DFT results

We ran r2SCAN ΔSCF on r2SCAN+rVV10 geometries on a surface Ru atom (bonded to H and 9 Ru, and to 2 C of the adsorbate; 0.1 Å above the adsorbate-free surface's top heavy atom) beside intact adsorbed 3-hexyne on bare (0001)-oriented ruthenium surface (surface concentration Γ = 0.99 nm⁻²) (remark: its lab check passed, but had no case like this) and found that its binding energy E_b of the ruthenium 3d5/2 level with respect to the Fermi energy after calibration to one experimental line is 279.81 eV, its Ru 3d5/2 binding energy shift relative to the substrate peak is -0.18 eV, its initial-state Ru 3d5/2 chemical shift referenced to the substrate signal is -0.10 eV and its core-hole screening contribution to the Ru 3d5/2 BE shift relative to the substrate signal is -0.08 eV.
We ran r2SCAN ΔSCF on r2SCAN+rVV10 geometries on a surface Ru atom (bonded to H, 6 Al and 4 Ru, and to C and Ga of the adsorbate; 0.2 Å above the adsorbate-free surface's top heavy atom) beside intact adsorbed GaEt3 on bare RuAl(110) (coverage 1.00 per nm²) (remark: its lab check passed, but had no case like this; partly dissociated, with a bond stretched by over 18%; its calibration, in a metal, may not carry over; at best metastable, as a reacted form is lower) and found that its binding energy E_b of the ruthenium 3d5/2 level with respect to the Fermi energy after calibration to one experimental line is 278.80 eV.